| Crystal | System | Functional | Remark | Ligand uptake energy (negative = exothermic) [eV] |
|---|---|---|---|---|
| α-AlF3(01-12) + 1 AlF3 | reaction Al(NMe3)* + NMe3(g) → Al(NMe3)2* at the added Al atom (originally bonded to 5 F), lateral cell area of 1.92 nm² | ωB97M-V//r2SCAN+rVV10 | not checked against measurements; a state may be metastable | -1.12 |